Computed values

PBE run on WNb2 (space group P-3m1, No. 164), neutral missing W atom, biaxial ε_∥ = +1% in (0001) ({111} in cubic indices), 27 atoms/cell, W-rich chemical potentials finished: E_form = 3.8 eV
LDA run on InGaNAs (space group R3m, No. 160) finished: mean density of states in a window of roughly ±0.2 eV centred on E_F = 0.298 states/eV per atom
LDA run on (010) PdNi3GeSi surface (space group P21/m, No. 11), 7.5 Å thick layer finished: surface energy per unit area = 2.3 J/m^2
PBE run on Fe (iron), (001) film, thickness ≈ 9 Å, Co substituted for the outermost Fe finished: ⟨d_NN⟩ = 2.460 Å, geometric thickness (center to center of the outermost atoms) = 7.649 Å, substituent–host nearest-neighbor distance in the film = 2.542 Å
WC run on Li4HfZrO6 (space group C2, No. 5) (remark: doubtful: it includes the strain energy of another functional's geometry) finished: formation energy from the elements = -2.8 eV atom⁻¹
r2SCAN run on Hf4Zr2C5N (space group Cm, No. 8) finished: mean density of states in a window of roughly ±0.4 eV centred on E_F = 0.140 states/eV per atom, formation energy referenced to the C2/m phases of Hf2ZrN3 and Hf2ZrC3 = -41.74 meV atom⁻¹
PBEsol run on (010) WRuO4 surface (space group Cmmm, No. 65), 10.3 Å thick layer finished: surface energy per unit area = 1.2 J/m^2
PBE run on SiGeO4 (space group C2221, No. 20) finished: directionally averaged hole effective mass (harmonic mean) = 2.655 mₑ, formation energy referenced to the P41212 phases of SiO2 and GeO2 = 14.42 meV atom⁻¹
vdW-DF run on (11-20) Mg2CdZnO4 surface (space group R3m, No. 160), 7.8 Å thick layer finished: E_vac − E_VBM = 5.5 eV
PBEsol run on LiAg3Mg2C4O12 (space group P1, No. 1) finished: formation energy referenced to the R-3 phases of Ag2MgC2O6 and Li2MgC2O6 = 10.95 meV atom⁻¹
MACE-MPA-0 (machine-learned potential) run on Zr2Nb3SiCN3 (space group Cm, No. 8) (remark: doubtful: it relaxed to a cell whose proportions differ from the given one's by over 8%) finished: K_0 = 213 GPa
PBEsol run on (100) CoPtGeSi surface (space group Pmn21, No. 31), 3.5 Å thick layer finished: ⟨d_NN⟩ = 2.313 Å, z_max − z_min of the slab's atomic positions = 2.894 Å, minimum interatomic distance = 2.260 Å
PBE run on Si4C2SnGe (space group Pm), Sb substituting for Ge, 1 in 4 finished: length of lattice vector a = 5.142 Å, lattice parameter b = 3.701 Å, cell parameter along the c axis = 7.289 Å, mean distance between the dopant and its 3 nearest neighbours = 2.303 Å, volumetric strain based on volume per atom = 1.892 %
HSE06@PBE run on (010) Al3PAsSb surface (space group Cm, No. 8), 8.2 Å thick layer finished: computed smallest valence-to-conduction band gap at the same k-point = 1.958 eV
rVV10 run on 3R-molybdenum diselenide (space group R3m, No. 160) finished: directionally averaged hole effective mass (harmonic mean) = 0.950 mₑ; vs expt.: MoSe2 (phase not stated): hole mass 0.67 m_e (monolayer, spin-resolved, lighter of two spin-split valence bands)
PBEsol run on GaLu3O6 (space group R3) (remark: doubtful) finished: directionally averaged hole effective mass (harmonic mean) = 2.401 mₑ
optB88-vdW run on W4MoN5 (space group P-6m2, No. 187) finished: mean density of states in a window of roughly ±0.4 eV centred on E_F = 0.551 states/eV per atom
PBE run on PdTe2 (space group Pa-3) (remark: doubtful) finished: computed HOMO-LUMO energy gap ΔE_HL = 0.103 eV
r2SCAN run on SnSi3 (space group Pmn21), (100) surface, 4.0 Å film, hydrogen-capped finished: electron affinity (EA) = 3.0 eV
LDA run on RuNiAl2 (space group P4/mmm, No. 123) (remark: doubtful: it includes the strain energy of another functional's geometry) finished: formation energy from the elements = -0.7 eV atom⁻¹
PBEsol run on In2GaAlP4 (space group Cm, No. 8), neutral missing P atom (site 7 of 8), 32-atom simulation cell (remark: doubtful) finished: total spin moment per cell = 0.325 Bohr magnetons, max. atomic spin moment m_s = 0.028 Bohr magnetons
PW91+SOC run on Te (tellurium) (space group P3121, No. 152), (0001) surface, 6.0 Å thick layer (remark: doubtful: it includes the strain energy of another functional's geometry) finished: surface energy per unit area = 0.2 J/m^2
PBE run on W2Mo (space group P-3m1, No. 164), neutral Mo antisite on the W site, 27-atom simulation cell finished: avg. 1NN radial relaxation around the defect (+ outward, − inward) = -0.002 Å, maximum displacement of a host atom from its unrelaxed position = 0.003 Å
LDA run on Ti2Pt2GeSi (space group P-4m2, No. 115), neutral Pt antisite on the Ge site, -0.75% biaxial (001) strain, 48-atom supercell, elemental reference states (remark: doubtful: it includes the strain energy of another functional's geometry) finished: E_form = 2.5 eV